Calculated properties

We ran PBEsol on ordered IrPTe<sub>0.75</sub>S<sub>0.25</sub> (R3) (biaxial ε<sub>∥</sub> = -3%, (0001) plane) and found that its lowest optical phonon at the zone centre (negative if imaginary) is 114.8 cm⁻¹.